DFT results

We ran r2SCAN+rVV10 on triclinic C₁₃H₁₆N₄O₄S [P1̄] and found that its mean Bader basin volume V_Bader of C is 9.2 Å3, its mean Bader basin volume V_Bader of H is 5.2 Å3, its mean Bader basin volume V_Bader of O is 17.2 Å3, its mean Bader basin volume V_Bader of N is 11.8 Å3 and its mean Bader basin volume V_Bader of S is 33.3 Å3. We ran r2SCAN+rVV10 on triclinic C₁₆H₁₁Cl₂CuN₃O₂ [P1̄] and found that its mean Bader basin volume V_Bader of Cu is 11.0 Å3, its mean Bader basin volume V_Bader of C is 9.7 Å3, its mean Bader basin volume V_Bader of O is 16.7 Å3, its mean Bader basin volume V_Bader of N is 11.4 Å3, its mean Bader basin volume V_Bader of H is 6.0 Å3 and its mean Bader basin volume V_Bader of Cl is 31.3 Å3. We ran DFT (r2SCAN) on trigonal K₂Zr(AsO₄)₂ [P3̄] and found that its mean Bader basin volume V_Bader of K is 20.7 Å3, its mean Bader basin volume V_Bader of Zr is 10.1 Å3, its mean Bader basin volume V_Bader of As is 7.7 Å3 and its mean Bader basin volume V_Bader of O is 17.4 Å3. When cubic Hf₃PSe₃ [I4₁32] is calculated with DFT (r2SCAN), the mean Bader basin volume V_Bader of Hf is 13.5 Å3, the mean Bader basin volume V_Bader of P is 22.4 Å3 and the mean Bader basin volume V_Bader of Se is 28.6 Å3. We ran r2SCAN+rVV10 on monoclinic NiPdNbTe₃ [P2₁/m] and found that its mean Bader basin volume V_Bader of Ni is 12.3 Å3, its mean Bader basin volume V_Bader of Pd is 19.2 Å3, its mean Bader basin volume V_Bader of Nb is 14.4 Å3 and its mean Bader basin volume V_Bader of Te is 32.4 Å3. When orthorhombic K₂ZnO₂ [Ibam] is calculated with DFT (r2SCAN), the mean Bader basin volume V_Bader of K is 19.1 Å3, the mean Bader basin volume V_Bader of Zn is 10.5 Å3 and the mean Bader basin volume V_Bader of O is 17.4 Å3. We ran r2SCAN+U on MgNi2O4 [Cm] and found that its mean Bader basin volume V_Bader of Mg is 5.1 Å3, its mean Bader basin volume V_Bader of Ni is 7.8 Å3 and its mean Bader basin volume V_Bader of O is 12.2 Å3. We ran r2SCAN+U on NaCoF3 [Pnma] and found that its mean Bader basin volume V_Bader of Na is 8.1 Å3, its mean Bader basin volume V_Bader of Co is 9.1 Å3 and its mean Bader basin volume V_Bader of F is 13.8 Å3.